Simulation summary

- Si₂H₆* → 2 SiH₃* on Br-precovered Mo(321) (6.3 Br/nm²), A = 1.11 nm²: r2SCAN+rVV10//rev-vdW-DF2 (remark: not checked against measurements; an adsorbed state may be short-lived; it may split as it lands; the layer rearranges into a higher form than its reference, and a lower one may exist) reaction energy (each species adsorbed separately) -2.38 eV
- reaction N₂H₄* → NH₂NH* + H* on Ru(0001) precovered with 1.3 DMBD per nm², 1.59 nm² cell, dmbd: 2,3-dimethylbutadiene: RPBE//rev-vdW-DF2 (remark: not checked against measurements) reaction energy (each species adsorbed separately) -0.63 eV